DFT results

Task: estimate the HSE06-D3(BJ) on r2SCAN+rVV10 geometries result for a bilayer of WSiGeN4 (N-Si-N-W-N-Ge-N from the bottom) midway between AbBcBbA BcCaCcB and AbBcBbA CaAbAaC stacking (sites lettered from the bottom, anions in capitals) (remark: not checked against measurements).
Answer: electrostatic potential difference (vacuum above minus vacuum below) -1020.8 mV

Q: What does optB86b-vdW on r2SCAN geometries give for germanium substituting for tantalum (Ge_Ta) in TaN [#187] (remark: not checked against measurements)?
A: The solution energy of Ge relative to bulk Ge and bulk Ta is 4.40 eV.

Q: What does r2SCAN ΔSCF give for tin substituting for zinc (Sn_Zn) in zinc-blende ZnS (charge +2, atom: Sn with 4 S at 2.42 Å, part of the defect) (remark: such values missed their lab check, which had only other elements)?
A: The Sn 3d BE shift referenced to the tin-on-zinc defect with charge 0 is 2.41 eV, the initial-state contribution to the Sn 3d core-level shift relative to substitutional Sn on the Zn site in charge state 0 is 2.56 eV and the final-state screening term in ΔEB(Sn 3d) relative to Sn_Zn(q = 0) is -0.15 eV.

Q: What does DFT-PBEsol give for a 3-atom Bi cluster on clean TiSi2(001) in the C54 structure (minimum-energy geometry found, adsorbate–surface reaction allowed) (remark: the same calculation in r2SCAN+rVV10 missed its lab check; it reacts with the surface, and a lower structure may well be missing; the thin slab distorts; the surface is metastable, as it has a lower form)?
A: The energy per atom to break the cluster up completely into isolated adatoms on the surface is -0.22 eV and the binding energy per atom relative to free atoms (positive = bound) is 3.72 eV.